Computed values

| Crystal | System | Theory | Remark | Stable charge across the gap of β-Ga2O3 [e] |
|---|---|---|---|---|
| O vacancy with added 2 F near the interface of amorphous Al2O3 on β-Ga2O3(-201) | depth in a-Al2O3 = 1.1 Å, relative to interface 1 | DFT-r2SCAN | one site in one model; shallow levels aren't counted | 0.00 |